When the reaction Si-C + H2 → Si-H + H-C of one molecule with one Si-C bond in hydrogenated amorphous SiCN with 21 atomic percent hydrogen (simulated as Si46N32C26H28) (at one 1.96 Å bond picked as typical, with the attacked Si bonded to 3 N and 1 C, and the leaving C to 4 Si at angles of 111°, 122° and 127° to the bond, at the transition state) is calculated with r²SCAN+rVV10 (remark: the glass is a bond-switching model; other bonds change too), the Bader charge on the attacked Si atom is 2.94 e, the Bader charge on the leaving C atom is -2.37 e, the atoms-in-molecules (AIM) net charge of the molecule's attacking hydrogen is -0.51 e and the AIM charge on the hydrogen atom being transferred is 0.13 e.

When the reaction Si-O + CH3OH → Si-OCH3 + H-O of one molecule with one Si-O bond in porous organosilicate glass (SiCOH) with a CH3:Si ratio of 2:3 (Si27C18O45H54 model) (in the product state after cleavage of one typical Si–O bond (length 1.61 Å, Si–O–Si angle 143°, Si center bound to 4 O, departing O to 2 Si)) is calculated with r²SCAN+rVV10 (remark: the glass is a bond-switching model), the Bader charge on the attacked Si atom is 3.26 e, the Bader charge on the leaving O atom is -1.48 e, the q_Bader(O of the molecule) is -1.40 e and the AIM charge on the hydrogen atom being transferred is 0.66 e.

When the reaction Si-N + CH3OH → Si-OCH3 + H-N of one molecule with one Si-N bond in amorphous Si28B24N54C8H10 cell representing SiBCN with 8 at.% H (at one 1.84 Å bond picked for a low transition state and for a low product, with the attacked Si bonded to 4 N, and the leaving N to 3 Si at angles of 108° and 129° to the bond, in the product) is calculated with r²SCAN+rVV10 (remark: the glass is a bond-switching model), the Bader charge on the attacked Si atom is 3.13 e, the Bader charge on the leaving N atom is -2.01 e, the q_Bader(O of the molecule) is -1.41 e and the AIM charge on the hydrogen atom being transferred is 0.48 e.

When the reaction Si-OH + CH3OH → Si-OCH3 + H2O of one molecule with one Si-OH bond in amorphous SiO2 with one OH group to six Si (modelled as Si36O75H6) (at one 1.61 Å bond picked as typical, with the attacked Si bonded to 4 O, and the leaving O to 1 H and 1 Si at an angle of 122° to the bond, in the product) is calculated with r²SCAN+rVV10 (remark: the glass is a bond-switching model), the Bader charge on the attacked Si atom is 3.26 e and the q_Bader(O of the molecule) is -1.41 e.

When the reaction Si-O + H2S → Si-SH + H-O of one molecule with one Si-O bond in amorphous Si40O40N18C10H14 cell representing SiOCN with 11 at.% H (at one 1.68 Å bond picked for a low product, with the attacked Si bonded to 2 O, 1 N and 1 C, and the leaving O to 2 Si at an angle of 153° to the bond, with the molecule beside it, before it reacts) is calculated with r²SCAN+rVV10 (remark: the glass is a bond-switching model), the Bader charge on the attacked Si atom is 3.04 e, the Bader charge on the leaving O atom is -1.64 e, the q_Bader(S of the molecule) is 0.03 e and the AIM charge on the hydrogen atom being transferred is -0.01 e.

We ran r²SCAN+rVV10 on the reaction Si-CH3 + H2S → Si-SH + CH4 of one molecule with one Si-CH3 bond in methylated silica glass (SiCOH) with equal numbers of methyl groups and Si atoms (simulation cell Si22C22O33H66) (at one 1.84 Å bond picked as typical, with the attacked Si bonded to O at 1.62, O at 1.63, O at 1.63 and C at 1.84 Å, and the leaving C to 3 H and 1 Si at angles of 111°, 111° and 111° to the bond, in the product) (remark: the glass is a bond-switching model) and found that its Bader charge on the attacked Si atom is 3.14 e and its q_Bader(S of the molecule) is -0.66 e.

When the reaction Si-O + HCl → Si-Cl + H-O of one molecule with one Si-O bond in a-Hf2Si2O5N2 (at one 1.6 Å bond picked for a low transition state and for a low product, with the attacked Si bonded to 3 O and 1 N, and the leaving O to 1 Si and 1 Hf at an angle of 137° to the bond, at the transition state) is calculated with r²SCAN+rVV10 (remark: a learned potential made the glass; the attacked bond doesn't fully break; a higher saddle may lie on the way), the Bader charge on the attacked Si atom is 3.18 e, the Bader charge on the leaving O atom is -1.47 e, the q_Bader(Cl of the molecule) is -0.64 e and the AIM charge on the hydrogen atom being transferred is 0.55 e.

We ran r²SCAN+rVV10 on the reaction Si-O + H2 → Si-H + H-O of one molecule with one Si-O bond in B-doped silica glass with B/Si = 4/15 (simulated as Si30B8O72) (in the activated complex for reaction at Si in 4-fold O coordination, cleaving a typical 1.63 Å bond to O that links 2 Si at an angle of 126°) (remark: the glass is a bond-switching model) and found that its Bader charge on the attacked Si atom is 3.20 e, its Bader charge on the leaving O atom is -1.54 e, its atoms-in-molecules (AIM) net charge of the molecule's attacking hydrogen is -0.60 e and its AIM charge on the hydrogen atom being transferred is 0.57 e.

We ran r²SCAN+rVV10 on the reaction Si-O + HCl → Si-Cl + H-O of one molecule with one Si-O bond in SiO2 (amorphous, ordinary density, from bond switching) (before the molecule approaches to attack Si with 4 O neighbours, at one 1.62 Å bond chosen for a low-lying transition state, the departing O joined to 2 Si at 122° to the bond) (remark: the glass is a bond-switching model) and found that its Bader charge on the attacked Si atom is 3.26 e and its Bader charge on the leaving O atom is -1.61 e.

We ran r²SCAN+rVV10 on the reaction Si-O + HBr → Si-Br + H-O of one molecule with one Si-O bond in SiOₓ glass (x = 1.75, simulated as Si40O70) (at one 1.63 Å bond picked for a low transition state, with the attacked Si bonded to 3 O and 1 Si, and the leaving O to 2 Si at an angle of 129° to the bond, in the product) (remark: the glass is a bond-switching model) and found that its Bader charge on the attacked Si atom is 2.31 e, its Bader charge on the leaving O atom is -1.50 e, its q_Bader(Br of the molecule) is -0.67 e and its AIM charge on the hydrogen atom being transferred is 0.68 e.

We ran r²SCAN+rVV10 on the reaction Si-CH3 + CH3OH → Si-OCH3 + CH4 of one molecule with one Si-CH3 bond in methyl-terminated OSG (SiCOH) with Me/Si ≈ 0.33 (Si30C10O55H30 cell) (unreacted molecule next to one representative bond, d(Si–C) = 1.84 Å, attacked Si bound to 3 O + 1 C, leaving C to 3 H + 1 Si, angles to the bond at C = 109°, 111°, 112°) (remark: the glass is a bond-switching model) and found that its Bader charge on the attacked Si atom is 3.16 e, its Bader charge on the leaving C atom is -0.76 e, its q_Bader(O of the molecule) is -1.20 e and its AIM charge on the hydrogen atom being transferred is 0.64 e.

We ran r²SCAN+rVV10 on the reaction Si-C + CH3OH → Si-OCH3 + H-C of one molecule with one Si-C bond in amorphous Si42C10O64 cell representing H-free SiOC with 9 at.% C (at one 1.92 Å bond picked as typical, with the attacked Si bonded to 2 O and 2 C, and the leaving C to 4 Si at angles of 100°, 110° and 113° to the bond, with the molecule beside it, before it reacts) (remark: the glass is a bond-switching model) and found that its Bader charge on the attacked Si atom is 3.01 e, its Bader charge on the leaving C atom is -2.66 e, its q_Bader(O of the molecule) is -1.18 e and its AIM charge on the hydrogen atom being transferred is 0.62 e.

We ran r²SCAN+rVV10 on the reaction Si-N + H2S → Si-SH + H-N of one molecule with one Si-N bond in a-Si2N2O (at one 1.87 Å bond picked for a low transition state and for a low product, with the attacked Si bonded to 1 O and 3 N, and the leaving N to 3 Si at angles of 89° and 153° to the bond, at the transition state) (remark: a learned potential made the glass; a higher saddle may lie on the way) and found that its Bader charge on the attacked Si atom is 3.04 e, its Bader charge on the leaving N atom is -2.13 e, its q_Bader(S of the molecule) is -0.43 e and its AIM charge on the hydrogen atom being transferred is 0.26 e.

We ran r²SCAN+rVV10 on the reaction Si-O + H2O → Si-OH + H-O of one molecule with one Si-O bond in a-TiSi2O6 (at one 1.64 Å bond picked for a low product, with the attacked Si bonded to 4 O, and the leaving O to 1 Si and 1 Ti at an angle of 140° to the bond, at the transition state) (remark: a learned potential made the glass) and found that its Bader charge on the attacked Si atom is 3.24 e, its Bader charge on the leaving O atom is -1.10 e, its q_Bader(O of the molecule) is -1.43 e and its AIM charge on the hydrogen atom being transferred is 0.70 e.

We ran r²SCAN+rVV10 on the reaction Si-C + CH3OH → Si-OCH3 + H-C of one molecule with one Si-C bond in amorphous organosilica (SiCOH) with a quarter of its siloxane linkages replaced by Si-CH2-Si (represented by Si32C16O48H32) (unreacted molecule next to one representative bond, d(Si–C) = 1.86 Å, attacked Si bound to 2 O + 2 C, leaving C to 2 H + 2 Si, angles to the bond at C = 108°, 110°, 118°) (remark: the glass is a bond-switching model) and found that its Bader charge on the attacked Si atom is 3.04 e, its Bader charge on the leaving C atom is -1.45 e, its q_Bader(O of the molecule) is -1.18 e and its AIM charge on the hydrogen atom being transferred is 0.62 e.

When the reaction Si-O + H2 → Si-H + H-O of one molecule with one Si-O bond in a-MgSiO3 (at one 1.62 Å bond picked for a low product, with the attacked Si bonded to 4 O, and the leaving O to 1 Si and 2 Mg at angles of 91° and 170° to the bond, at the transition state) is calculated with r²SCAN+rVV10 (remark: a learned potential made the glass; other bonds change too), the Bader charge on the attacked Si atom is 3.16 e, the Bader charge on the leaving O atom is -1.50 e, the atoms-in-molecules (AIM) net charge of the molecule's attacking hydrogen is -0.58 e and the AIM charge on the hydrogen atom being transferred is 0.46 e.

When the reaction Si-Si + NH3 → Si-NH2 + H-Si of one molecule with one Si-Si bond in silicon-rich a-SiN:H ([H] = 13 at.%, cell composition Si52N56H16) (reactant complex, at a typical 2.34 Å Si–Si bond, attacked Si bonded to 3 N and 1 Si, leaving Si to 2 N and 2 Si at 98°, 118° and 121° to the bond) is calculated with r²SCAN+rVV10 (remark: the glass is a bond-switching model; other bonds change too), the Bader charge on the attacked Si atom is 2.12 e, the Bader charge on the leaving Si atom is 1.67 e, the q_Bader(N of the molecule) is -1.40 e and the AIM charge on the hydrogen atom being transferred is 0.47 e.

When the reaction Si-Si + HCl → Si-Cl + H-Si of one molecule with one Si-Si bond in silicon (amorphous, hydrogenated, 10 at.% H, cell formula H12Si108) (at one 2.41 Å bond picked as typical, with the attacked Si bonded to 4 Si, and the leaving Si to 4 Si at angles of 90°, 107° and 118° to the bond, before the molecule comes) is calculated with r²SCAN+rVV10 (remark: a learned potential made the glass), the Bader charge on the attacked Si atom is 0.05 e and the Bader charge on the leaving Si atom is -0.01 e.